Simulation summary

- low-density a-InGaZnO<sub>4</sub> (ρ = 5.53 g/cm³), O atom (bonded to 1 Ga and 2 Zn; 3.20 Å from the defect) at an O vacancy holding one H (charge -1; as H on metal; the missing O was bonded to 1 Ga and 2 Zn; nearest metals Zn at 1.8 Å, Zn at 2.5 Å, Ga at 2.7 Å, Zn at 3.4 Å and Ga at 3.8 Å): DFT-r2SCAN (remark: such values missed their lab check; a learned potential made the glass; metals trap two of the electrons, and in HSE06 such forms are almost never as stable as charge +1) quadrupole coupling C_Q of ¹⁷O 5.33 MHz, field-gradient asymmetry η 0.41